Within r²SCAN-D4//ωB97X-D3(BJ), the product complex for the gas-phase protonolysis reaction HfH₂Cl₂ + H₂ → HfH₃Cl + HCl (singlet spin state) (remark: not checked against measurements) is found to have an enthalpy at 298 K relative to the separated reactants of 185.1 kJ/mol.

the gas-phase protolysis Cu(dmap)2 + HN(CH3)2 → Cu(N(CH3)2)(dmap) + Hdmap (Hdmap: 1-dimethylamino-2-propanol, dmap: 1-dimethylamino-2-propoxide) was studied in PBE0-D3(BJ)//ωB97X-D3(BJ) (remark: the same calculation in ωB97M-V missed its lab check on transition metals' reaction enthalpies), where its reaction enthalpy at 298 K equals 87.2 kJ/mol.

the sublimation 1/2 Al2(CH2SiMe3)4(OiPr)2(s) → AlC11H29OSi2(g) (CH2SiMe3 has SMILES C[Si](C)(C)[CH2-]) (molecular crystal, space group P-1, 2 formula units per primitive cell, hypothetical packing copied from the In analogue) was studied in r²SCAN-D4//rev-vdW-DF2 (remark: the same calculation in rev-vdW-DF2 missed its lab check on differences between like compounds), where its static sublimation energy (no vibrations) equals 192.9 kJ/mol and its sublimation enthalpy at 298 K (estimated as the static energy minus 2RT) equals 188.0 kJ/mol.

An ordered monolayer of the carboxylic acid C12H24O3 (R-COOH → RCOO* + ½ H2, R = 11-hydroxyundecyl) on clean tungsten (110) surface was studied in rev-vdW-DF2 (remark: not checked against measurements; a small difference, which magnifies errors; at one density or more, a carboxylate has bent over, and binds through its carbon too), where its reaction energy per added molecule (on going from 3.54 to 4.04 per nm², negative if favourable) equals -2.5 eV.

A nitrogen–aluminum defect pair (NO–AlZr) in monoclinic ZrO₂ (charge +2, at a 3-fold site of O, C1 symmetry, atom: the defect's Al, with 4 O and 1 N as neighbours) was studied in r²SCAN, where its on-site force constant (stiffest axis, with all other atoms held) equals 26.4 eV/Å², its on-site force constant (middle axis, with all other atoms held) equals 20.6 eV/Å² and its on-site force constant (softest axis, with all other atoms held) equals 16.5 eV/Å².

Within BEEF-vdW on rescaled rev-vdW-DF2 geometries, inward diffusion of O at the Pd(111) surface (the most weakly bound atom of an adsorbed layer of 5.0 O atoms/nm² (3 per cell), with the others left on the surface, from its most stable site up to 2.15 Å deep to that 2.15 to 4.3 Å deep) (remark: not checked against measurements) is found to have an overall barrier (without zero-point energy) of 1.55 eV.

Within PBEsol on r²SCAN+rVV10 geometries, a shorted capacitor of wurtzite Al0.67Sc0.33N (0001) on Ti-ended TiN(111) and under W(110) (8 cation planes thick, ordered alloy with zigzag chains of the rarer cation, rock-salt TiN and bcc W strained to fit the film, abrupt single-domain model, polarized away from the top interface) (remark: not checked against measurements; the bottom electrode is strained by up to 5.6%) is found to have an out-of-plane electric field in the film (negative if it opposes the polarization) of 4.0 MV/cm.

SiO2 in P3121 (α-quartz structure, in tension along [2-1-10], other stresses relaxed) was studied in r²SCAN (remark: not checked against measurements; very rough; only a few wavevectors were tested), where its true stress at the first instability (by a soft phonon) equals 34.6 GPa and its engineering tensile strain at the first instability equals 25.5 %.